DFT results

| crystal | symmetry | case | theory | remark | result |
|---|---|---|---|---|---|
| NaO4I | C2/c | (001) surface, 8.8 Å film | MACE-MPA-0 (machine-learned potential) | - | γ_surf 0.14 J m-2 |
| Ca₂BiO₄ | Fd3̄m | - | PBEsol+D3(BJ) | - | density of states N(E) averaged over approximately E_F ± 0.4 eV 0.347 states/eV per atom |
| Sr3PtIn3Sn2 | P31m | neutral Sn vacancy, 27-atom cell | r2SCAN-L | - | density of states N(E) averaged over approximately E_F ± 0.4 eV 0.434 states/eV per atom |
| ScRh₂PtB | P4/mmm | neutral Pt(Rh) defect, calculated in a cell of 30 atoms | DFT-r2SCAN | - | density of states N(E) averaged over approximately E_F ± 0.4 eV 0.340 states/eV per atom |
| Ta₃TiCo₁₂ | Immm | - | EAM (force field) | - | average volume per atom 12.4 Å³/atom |
| LaTa₂Ir₂ | I4/mmm | neutral V(La) defect, calculated in a cell of 25 atoms | DFT-HSE06 | - | density of states N(E) averaged over approximately E_F ± 0.4 eV 0.522 states/eV per atom |
| TaNi₂Te₂ | Pnma | freestanding sheet, 2 monolayers | DFT (LDA) | - | density of states N(E) averaged over approximately E_F ± 0.2 eV 0.525 states/eV per atom |
| RbKGe₂H₆ | Pm | - | DFT (LDA) | - | hole effective mass (harmonic mean over directions) 1.730 mₑ |
| Pd4AgSn | C2/m | (100) surface, 16.8 Å film | DFT-HSE06 | - | calculated bandgap energy 0.00 eV |
| TiPd₂Zn₃ | P4mm | (110) facet, 9.0 Å thin film | DFT (LDA) | doubtful | density of states N(E) averaged over approximately E_F ± 0.2 eV 0.733 states/eV per atom |
| Sr₅Sn₃ | Fmmm | - | DFT-r2SCAN | - | a-axis length 12.15 Å; unit-cell parameter b 12.15 Å; c-axis length 16.47 Å |
| SnGeSi4 | I-4m2 | - | DFT-PBEsol | doubtful: the gap is so narrow that the bands may be inverted | electron effective mass m* 0.26 mₑ |